We ran DFT-r2SCAN on an In atom (bonded to 5 O; 3.82 Å from the defect) at an O vacancy (charge +2; the missing O was bonded to 2 In and 2 Ga; nearest metals In at 2.3 Å, Ga at 2.5 Å, In at 2.6 Å, Ga at 3.0 Å and Ga at 3.3 Å) in underdense amorphous InGaZnO4 of density 5.53 g/cm³ (remark: such values missed their lab check, which had only other elements; a learned potential made the glass) and found that its ¹¹⁵In quadrupolar coupling constant C_Q is -245 MHz and its EFG asymmetry parameter η is 0.49.